Calculated properties

[DFT (PBEsol)] half-Heusler LiMgP: softest optical mode frequency at q = 0 (negative if unstable) = 307.2 cm⁻¹, average high-frequency dielectric constant = 7.017, polarization-averaged long-wavelength refractive index = 2.649, birefringence n_∥ − n_⊥ relative to the optic axis = 0.000
[PET-OMat-S (machine-learned potential)] hcp silver (P63/mmc, No. 194): softest optical mode frequency at q = 0 (negative if unstable) = 65.89 cm⁻¹
[HSE06@PBE] TaSbO5 (I4mm, No. 107), P = 2 GPa: computed E_gap = 3.95 eV
[MACE-MPA-0 (machine-learned potential)] Mg2CdZnO4 (C2/m): arithmetic mean of the Voigt and Reuss shear moduli = 66.85 GPa, modulus of elasticity (Hill average) = 173.5 GPa, maximum zone-centre vibrational frequency of the computational cell = 574.5 cm⁻¹, energy relative to the ordered R-3m structure = 11.98 meV per atom, Poisson's ratio (Voigt–Reuss–Hill average) = 0.297, aggregate compressional wave velocity V_P = 6.438 km s⁻¹
[rev-vdW-DF2] moschelite (mercurous iodide): enthalpy of formation = -0.46 eV/atom; vs measured: formation enthalpy = -28.91 kcal/mol for Hg2I2 (298 K)
[DFT (PBE)] VTiSi (F-43m): cell volume per atom = 18.0 Å³/atom
[PW91] ordered Mg0.5Zn0.5S0.5Se0.5 (R3m, No. 160), at the lattice parameters of CdZnSSe: computed direct gap E_g,dir = 1.791 eV
[DFT (r2SCAN)] NiV2P2O10 (P21/c, No. 14): maximum atom-resolved spin moment = 1.680 μB
[HSE06@PBE] potassium hexabromoselenate (Fm-3m, No. 225), +2.25% (001) biaxial strain: computed direct gap E_g,dir = 2.941 eV
[DFT (PBEsol)] lead scandium niobate (Amm2, No. 38), under uniaxial strain of +1.5% in the [100] direction: maximum first-shell Nb–neighbour separation r_max = 1.969 Å, mean ε_trans = -0.474 %
[rev-vdW-DF2] tungsten pentoxide (Cmmm, No. 65): enthalpy of formation = -2.20 eV/atom; vs measured: W2O5 (phase not stated): formation enthalpy = -1410 kJ/mol (298 K)
[revPBE] ordered LiCl0.75Br0.25 (Cmmm, No. 65), under uniaxial strain of -2% in the [100] direction: softest optical mode frequency at q = 0 (negative if unstable) = 47.31 cm⁻¹
[DFT (PBEsol)] LaLuTaNbO8 (P2, No. 3), +1% (010) biaxial strain: cell volume per atom = 12.8 Å³/atom
[DFT (PBEsol)] Sc2GaAl3N6 (Cm), -1% uniaxial strain along [100]: lattice constant a = 13.07 Å, unit-cell parameter b = 3.003 Å, cell parameter along the c axis = 5.962 Å, calculated density = 4.734 g/cm³, avg. NN distance r_NN = 2.051 Å, minimum first-shell coordination distance d_min of Sc = 2.110 Å
[DFT (r2SCAN)] rock salt indium nitride (Fm-3m, No. 225): K_0 = 189 GPa; vs measured: bulk modulus = 170 GPa (rocksalt)
[DFT-LDA] hexagonal close-packed rhenium, P = 5 GPa: density of states N(E) averaged over approximately E_F ± 0.2 eV = 0.825 states/eV per atom, mean carrier speed at the Fermi energy = 5.812 10⁵ m/s
[DFT-LDA] rhombohedral graphite (carbon), C2/m before relaxation: arithmetic mean of the Voigt and Reuss shear moduli = 123.8 GPa, modulus of elasticity (Hill average) = 300.1 GPa, elastic stiffness constant C11 = 1138 GPa, elastic stiffness constant C12 = 224.7 GPa, elastic stiffness constant C13 = -3.28 GPa, elastic stiffness constant C33 = 43.74 GPa; vs measured: C (diamond, Fd-3m): shear modulus = 535.7 GPa, Young's modulus = 1000 GPa (298 K)
[GW (G0W0 from PBE)] InGaAlP3 (P3m1): computed direct gap E_g,dir = 1.637 eV
[DFT (PBE)] Ba2ZrVS6 (P-3m1, No. 164): enthalpy of formation = -1.58 eV/atom
[DFT (PBEsol)] ordered Mg0.25Zn0.75O (I-42m, No. 121), +2.4% (001) biaxial strain: ε_⊥ (normal to the (001) plane) = -3.928 %
[DFT (PBEsol)] V3P2Se3 (P-62m, No. 189): enthalpy of formation = -0.33 eV/atom
[DFT (PBEsol)] ordered Hf0.5Zr0.5N (R-3m, No. 166): lattice constant a = 3.192 Å, cell parameter along the c axis = 15.74 Å, calculated density = 10.68 g/cm³, avg. NN distance r_NN = 2.246 Å, minimum first-shell coordination distance d_min of N = 2.230 Å, maximum first-shell N–neighbour separation r_max = 2.294 Å
[MACE-MPA-0 (machine-learned potential)] YTlSSe (R3m, No. 160): K_0 = 36 GPa
[rigid-ion Morse (force field)] Mg2ZnO3 (C2/m, No. 12), -3% (010) biaxial strain: cell volume per atom = 9.0 Å³/atom